DFT results

| Crystal | Method | Remark | Static relative permittivity εr |
|---|---|---|---|
| melt-quenched amorphous In21.1Ga16.3Zn3.3O59.3 | r2SCAN | a learned potential made the glass | 16.3 |
| melt-quenched amorphous Al29.4Hf8.8O61.8 | r2SCAN | a learned potential made the glass | 11.8 |
| melt-quenched amorphous Al29Y5.9Ti4.3O60.9 | r2SCAN | a learned potential made the glass | 12.0 |
| melt-quenched amorphous In18.1Ga9.6Sn7.7Al3.1O61.5 | r2SCAN | a learned potential made the glass | 14.5 |
| melt-quenched amorphous Sn17.9In9.7Ga5.6Zn4.1O62.8 | r2SCAN | a learned potential made the glass | 14.2 |
| melt-quenched amorphous BN:H (43 at.% B, 30 at.% N and 27 at.% H, 2.879 g/cm3) | r2SCAN | a learned potential made the glass | 8.93 |
| melt-quenched amorphous SiC:H (45 at.% Si, 22 at.% C and 33 at.% H, 2.307 g/cm3) | r2SCAN | a learned potential made the glass | 11.7 |
| melt-quenched amorphous Si18.2Al9.8Ge7O65 | r2SCAN | a learned potential made the glass | 4.96 |
| melt-quenched amorphous Hf18.8Y12Sc5.4O63.8 | r2SCAN | a learned potential made the glass | 19.9 |
| melt-quenched amorphous Al21.8Zr11.7La4.1O62.3 | r2SCAN | a learned potential made the glass | 15.4 |
| amorphous Zr0.57Ta0.27Si0.1Nb0.06O2.17 | r2SCAN | a learned potential made the glass | 20.0 |
| melt-quenched amorphous Al17Si10.6La10.2O62.1 | r2SCAN | a learned potential made the glass | 12.0 |
| melt-quenched amorphous In14Sn13.2Al6.6Hf2.9O63.2 | r2SCAN | a learned potential made the glass | 14.5 |
| amorphous Si81Al10B9 oxynitride with 75% N | r2SCAN | a learned potential made the glass | 7.51 |
| melt-quenched amorphous La15.3Sc13.3Hf10.6O54.1N6.7 | r2SCAN | a learned potential made the glass | 22.0 |
| melt-quenched amorphous Hf18.5Sc17.8O63.7 | r2SCAN | a learned potential made the glass | 19.4 |